{"compound": "HBr on the clean W-terminated WC(0001) surface", "system": "undissociated, 1.14 molecules/nm²", "method": "vdW-DF2", "remark": "the same calculation in r2SCAN+rVV10 missed its lab check; at best metastable, as a reacted form is lower in r2SCAN+rVV10", "adsorption energy (negative if bound) [eV]": -0.25}
{"compound": "H2 adsorbed on Mo(110) precovered with 6.2 I per nm²", "system": "1.12 nm² cell", "method": "optB88-vdW//rev-vdW-DF2", "remark": "the same calculation in rev-vdW-DF2 missed its lab check on clean surfaces", "adsorption energy (negative if bound) [eV]": -0.12}
{"compound": "NF₃ adsorbate on a clean GaN(10-10) substrate", "system": "undissociated, 1.01 molecules/nm²", "method": "rev-vdW-DF2//r2SCAN+rVV10", "remark": "not checked against measurements; at best metastable, as a reacted form is lower in r2SCAN+rVV10", "adsorption energy (negative if bound) [eV]": -0.26}
{"compound": "Ni(iPr-amd)2 adsorbed on Ni/Si-terminated NiSi(111) precovered with 7.8 Ni per nm²", "system": "1.54 nm² cell, iPr-amd: N,N'-diisopropylacetamidinate", "method": "optB88-vdW//rev-vdW-DF2", "remark": "the same calculation in rev-vdW-DF2 missed its lab check on clean surfaces; the surface itself rearranges; close to its periodic image, so may depend on the cell's size", "adsorption energy (negative if bound) [eV]": -4.55}
{"compound": "adsorbed Si₂Cl₆ on Sc–Si-terminated ScSi(010) (lattice constants ordered c < a < b)", "method": "optB88-vdW//rev-vdW-DF2", "remark": "the same calculation in rev-vdW-DF2 missed its lab check; some starts fell apart, so it may be short-lived", "adsorption energy (negative if bound) [eV]": -4.02, "formation energy (against HCl(g), SiH4(g) and H2(g)) [eV]": -8.93}
{"compound": "CO₂ adsorbed on hydroxylated monoclinic HfO₂(001) with 7.6 × 10¹⁴ bridging OH per cm²", "system": "undissociated, 0.95 molecules/nm²", "method": "ωB97M-V//r2SCAN+rVV10", "remark": "not checked against measurements; a bond of the surface opens", "adsorption energy (negative if bound) [eV]": -0.75}
{"compound": "CH₃OH adsorbed on a (10-15) ruthenium surface already carrying 1.8 ethylcyclopentadienyl ligands per square nanometer", "system": "in-plane cell area 1.69 nm²", "method": "r2SCAN+rVV10//rev-vdW-DF2", "remark": "the same calculation in rev-vdW-DF2 missed its lab check on clean surfaces", "adsorption energy (negative if bound) [eV]": -0.90}
{"compound": "Ir(Me-amd)(CO)2 adsorbed on Ir(111) precovered with 5.0 C2H5 per nm²", "system": "1.61 nm² cell, Me-amd: N,N'-dimethylacetamidinate", "method": "optB88-vdW//rev-vdW-DF2", "remark": "the same calculation in rev-vdW-DF2 missed its lab check on clean surfaces", "adsorption energy (negative if bound) [eV]": -1.30, "change in adsorption energy from the clean surface (positive if weaker) [eV]": 2.06}